{"formula": "TiNbGaC", "sg": "P6₃mc", "xc": "r2SCAN", "remark": "metallic, and in good metals electrons carry most of the heat", "electronic thermal conductivity by Wiedemann Franz at 300 K [W/(m K)]": 32, "bulk over shear modulus": 1.49, "longitudinal sound speed [km/s]": 7.04, "transverse sound speed [km/s]": 4.19, "mean sound speed [km/s]": 4.64, "Debye temperature [K]": 573, "minimum lattice thermal conductivity [W/(m K)]": 1.5}
{"formula": "Sc₃PdGa₅", "sg": "P6̄2m", "xc": "r2SCAN", "remark": "metallic, and in good metals electrons carry most of the heat", "electronic thermal conductivity by Wiedemann Franz at 300 K [W/(m K)]": 25, "bulk over shear modulus": 1.50, "longitudinal sound speed [km/s]": 5.65, "transverse sound speed [km/s]": 3.36, "mean sound speed [km/s]": 3.72, "Debye temperature [K]": 427, "minimum lattice thermal conductivity [W/(m K)]": 1.0}
{"formula": "Sr2Pd3Ge", "sg": "R-3m", "xc": "r2SCAN", "remark": "metallic, and in good metals electrons carry most of the heat", "electronic thermal conductivity by Wiedemann Franz at 300 K [W/(m K)]": 30, "bulk over shear modulus": 3.40, "longitudinal sound speed [km/s]": 3.90, "transverse sound speed [km/s]": 1.79, "mean sound speed [km/s]": 2.02, "Debye temperature [K]": 220, "minimum lattice thermal conductivity [W/(m K)]": 0.56}
{"formula": "Sc3NiGa3Ge2", "sg": "P-62m", "xc": "r2SCAN", "remark": "metallic, and in good metals electrons carry most of the heat", "electronic thermal conductivity by Wiedemann Franz at 300 K [W/(m K)]": 17, "bulk over shear modulus": 1.80, "longitudinal sound speed [km/s]": 5.39, "transverse sound speed [km/s]": 3.04, "mean sound speed [km/s]": 3.38, "Debye temperature [K]": 394, "minimum lattice thermal conductivity [W/(m K)]": 0.97}
{"formula": "ScTa₂Ru₃", "sg": "P4/mmm", "xc": "r2SCAN", "remark": "metallic, and in good metals electrons carry most of the heat", "electronic thermal conductivity by Wiedemann Franz at 300 K [W/(m K)]": 13, "bulk over shear modulus": 2.35, "longitudinal sound speed [km/s]": 5.27, "transverse sound speed [km/s]": 2.75, "mean sound speed [km/s]": 3.07, "Debye temperature [K]": 364, "minimum lattice thermal conductivity [W/(m K)]": 0.95}
{"formula": "LaPdHg", "sg": "P6̄2m", "xc": "r2SCAN", "remark": "metallic, and in good metals electrons carry most of the heat", "electronic thermal conductivity by Wiedemann Franz at 300 K [W/(m K)]": 15, "bulk over shear modulus": 3.33, "longitudinal sound speed [km/s]": 3.33, "transverse sound speed [km/s]": 1.54, "mean sound speed [km/s]": 1.74, "Debye temperature [K]": 180, "minimum lattice thermal conductivity [W/(m K)]": 0.43}
{"formula": "Sc3Se2S2", "sg": "C2/m", "xc": "r2SCAN", "remark": "metallic, and in good metals electrons carry most of the heat", "electronic thermal conductivity by Wiedemann Franz at 300 K [W/(m K)]": 22, "bulk over shear modulus": 1.43, "longitudinal sound speed [km/s]": 5.69, "transverse sound speed [km/s]": 3.42, "mean sound speed [km/s]": 3.79, "Debye temperature [K]": 407, "minimum lattice thermal conductivity [W/(m K)]": 0.91}
{"formula": "Mo₈P₅", "sg": "Pm", "xc": "r2SCAN", "remark": "metallic, and in good metals electrons carry most of the heat", "electronic thermal conductivity by Wiedemann Franz at 300 K [W/(m K)]": 7.6, "bulk over shear modulus": 2.04, "longitudinal sound speed [km/s]": 6.99, "transverse sound speed [km/s]": 3.81, "mean sound speed [km/s]": 4.25, "Debye temperature [K]": 521, "minimum lattice thermal conductivity [W/(m K)]": 1.4}